Simulation summary

gaseous RuMeF2⁺, quintet, cation of: difluoro(methyl)ruthenium by B2GP-PLYP-D3(BJ)//ωB97X-D3(BJ) (remark: the singlet is spin-contaminated, so the true gap may differ much; a ground state's spin is unsure) -> electronic energy of the singlet state with respect to the quintet state 0.53 eV
gaseous RuOF⁻, quintet, anion of: fluorooxoruthenium by r²SCAN-D4//ωB97X-D3(BJ) (remark: the singlet is spin-contaminated, so the true gap may differ much; a ground state's spin is unsure) -> electronic energy of the singlet state with respect to the quintet state 0.08 eV
gaseous OsF4, name: osmium tetrafluoride by PBE0-D3(BJ)//ωB97X-D3(BJ) (remark: the singlet is spin-contaminated, so the true gap may differ much; a ground state's spin is unsure) -> electronic energy of the singlet state with respect to the quintet state 0.48 eV
gaseous NiO2, name: nickel dioxide by PBE0-D3(BJ)//ωB97X-D3(BJ) (remark: the singlet is spin-contaminated, so the true gap may differ much; a ground state's spin is unsure) -> electronic energy of the singlet state with respect to the quintet state 0.30 eV
gaseous RhCl2⁺, quintet, cation of: rhodium dichloride by r²SCAN-D4//ωB97X-D3(BJ) (remark: the singlet is spin-contaminated, so the true gap may differ much; a ground state's spin is unsure) -> electronic energy of the singlet state with respect to the quintet state 0.48 eV
gaseous CoS⁺, quintet, cation of: cobalt monosulfide by ωB97M-V//ωB97X-D3(BJ) (remark: the singlet is spin-contaminated, so the true gap may differ much) -> electronic energy of the singlet state with respect to the quintet state 0.52 eV
gaseous WClBr, name: bromochlorotungsten by ωB97M-V//ωB97X-D3(BJ) (remark: the singlet is spin-contaminated, so the true gap may differ much; a ground state's spin is unsure) -> electronic energy of the singlet state with respect to the quintet state 0.45 eV
gaseous NiOF⁺, quintet, cation of: fluorooxonickel by B2GP-PLYP-D3(BJ)//ωB97X-D3(BJ) (remark: the singlet is spin-contaminated, so the true gap may differ much; a ground state's spin is unsure) -> electronic energy of the singlet state with respect to the quintet state 0.02 eV
gaseous NiO(OH)⁺, quintet, cation of: hydroxooxonickel by ωB97M-V//ωB97X-D3(BJ) (remark: the singlet is spin-contaminated, so the true gap may differ much; a ground state's spin is unsure) -> electronic energy of the singlet state with respect to the quintet state 0.03 eV
gaseous MoCl2(CO), name: carbonyldichloromolybdenum by PBE0-D3(BJ)//ωB97X-D3(BJ) (remark: the singlet is spin-contaminated, so the true gap may differ much; a ground state's spin is unsure) -> electronic energy of the singlet state with respect to the quintet state 0.30 eV
gaseous IrF2⁺, quintet, cation of: iridium difluoride by B2GP-PLYP-D3(BJ)//ωB97X-D3(BJ) (remark: the singlet is spin-contaminated, so the true gap may differ much) -> electronic energy of the singlet state with respect to the quintet state 0.62 eV